Simulation summary

## dried amorphous SiO2, with strained, exposed Si and 1.4 free OH per nm², N atom (bonded to 3 C, and to Si of the surface) of intact adsorbed NEt3, coverage 0.69 per nm²
r2SCAN ΔSCF on r2SCAN+rVV10 geometries results
remark: its lab check passed, but had no case like this; one small patch, and a learned potential made the glass; the surface is metastable, as it has a lower form
N 1s XPS binding energy referred to the vacuum level of the surface before adsorption and calibrated to a single measured peak: 406.62 eV

## β-Si3N4 (0001) facet functionalized with NH2 at 6.0/nm² and NH at 6.0/nm², surface N atom (bonded to 2 Si, and to Hf of the adsorbate; 1.4 Å below the adsorbate-free surface's top heavy atom) beside the adsorbed product of the step N-HfCl3* + N2H4 → N-HfCl2(NHNH2)* + HCl (earlier: HfCl4 binds at N-H and loses Cl as HCl), surface concentration Γ = 0.67 nm⁻²
r2SCAN ΔSCF on r2SCAN+rVV10 geometries results
remark: its lab check passed, but had no case like this; the product may have lower forms
N 1s XPS binding energy referred to the vacuum level of the surface before adsorption and calibrated to a single measured peak: 399.79 eV
N 1s chemical shift referenced to the substrate's own N 1s line: -0.63 eV
initial-state term of ΔEB(N 1s) relative to the substrate line: -0.47 eV
N 1s core-level shift from the substrate line (final-state part only): -0.16 eV

## adsorbate-free Ru(0001), N atom (in C2H6N; bonded to 2 C, and to Ru of the surface) of reacted W(NtBu)2(NMe2)2 (split into C10H24N3W (on Ru) and C2H6N (on Ru)), surface concentration Γ = 0.63 nm⁻²
PBEsol ΔSCF on r2SCAN+rVV10 geometries results
remark: its lab check passed, but had no case like this; other products may be lower
Fermi-referenced N 1s XPS binding energy calibrated to a single measured peak: 397.65 eV

## clean cubic TaN(100) in a distorted geometry, N atom (bonded to 2 C and Si, and to Ta of the surface) of intact adsorbed SiMe3(NMe2), surface concentration Γ = 0.65 nm⁻²
RPBE ΔSCF on r2SCAN+rVV10 geometries results
remark: its lab check passed, but had no case like this; the thin slab distorts; the surface is metastable, as it has a lower form; the slab is probably too thin, so it may be 0.4 eV off; at best metastable, as a reacted form is lower; the hole is probably overscreened in this small cell
Fermi-referenced N 1s XPS binding energy calibrated to a single measured peak: 400.69 eV
N 1s chemical shift referenced to the substrate's own N 1s line: 2.24 eV